According to DFT (PBEsol), MgZn3S2Se2 in No. 160 ([0001] axis strained uniaxially by +1%) has a low-frequency dielectric constant of 9.1.